DFT results

Calculations on Ta segregant at the coincidence interface between Cu(111) and β-Si3N4(0001) (solute at its lowest-energy site, one per 0.50 nm², with Si3N4 strained -0.3% and -0.3% to fit a 9:1 surface-cell match at 0° rotation) with DFT-r2SCAN (remark: an idealized interface, with no sites tried inside the Si3N4) yield a shortest Ta-N distance from the solute of 1.99 Å, a shortest Ta-Cu distance from the solute of 2.51 Å, a shortest Ta-Si distance from the solute of 2.63 Å, a Bader charge of the Ta solute of 1.39 e, a Hirshfeld magnetic moment of the Ta solute of 0.00 μB and a Voronoi volume of the Ta solute of 13.0 Å³.